DFT results

The reaction O-H* + TiCl4 → O-TiCl3* + HCl (first ligand exchange) on TiN(111), with a full layer of O in the places of the next N, and H on one O in three (cell cross-section 0.93 nm² parallel to the surface) was studied in rev-vdW-DF2//r2SCAN+rVV10 (remark: r2SCAN+rVV10 missed its lab check on barriers; a structure isn't fully relaxed), where its activation barrier (from the adsorbed state) equals 0.49 eV, its transition-state energy (relative to the separated reactants) equals -0.23 eV, its reverse barrier (from the adsorbed products) equals 0.34 eV and its overall barrier (largest rise from any state to a later one, desorption included) equals 0.52 eV.